[MACE-MPA-0 (machine-learned potential)] MgPbAl4O8 [F-43m]: incompressibility = 159 GPa
[PBE+D3] ZnSe: incompressibility = 65 GPa [lab value: bulk modulus 62.4 GPa (zincblende)]
[MACE-MPA-0 (machine-learned potential)] GaAlO3 [Pm-3m], cell parameters taken from InAlO3: incompressibility = 144 GPa
[PET-OMat-S (machine-learned potential)] Mn2Fe5Co [Amm2]: incompressibility = 164 GPa